First-principles data

According to ωB97X-D3(BJ), gaseous CoCp(CO)(SMe2) (name: carbonyl(cyclopentadienyl)(dimethyl sulfide)cobalt) (remark: a ground state's spin is unsure) has a Hirshfeld charge on the Co atom of -0.07 e, a Hirshfeld charge on the cyclopentadienyl ligand of -0.07 e, a Hirshfeld charge on the carbonyl ligand of -0.11 e and a Hirshfeld charge on the dimethyl sulfide ligand of 0.24 e.